Simulation summary

r2SCAN+D3(BJ) run on NbW3Se8 (space group Pmm2, #25) finished: electronic DOS in a window of about ±0.4 eV centered on the Fermi energy = 0.238 states/eV per atom
PBE+D3(BJ) run on SbB5P6 (space group Cm, #8) finished: electronic DOS in a window of about ±0.4 eV centered on the Fermi energy = 0.155 states/eV per atom
PBEsol run on HfCrN2 (space group P-6, #174), using the HfMoN2 cell parameters finished: electronic DOS in a window of about ±0.4 eV centered on the Fermi energy = 0.517 states/eV per atom
r2SCAN run on Nb3W3C5 (space group Cm, #8), +1.6% biaxial (001) strain at constant perpendicular cell length finished: electronic DOS in a window of about ±0.4 eV centered on the Fermi energy = 0.391 states/eV per atom, E_strain = 10.29 meV/atom, average in-plane stress (tensile positive) = 8.640 GPa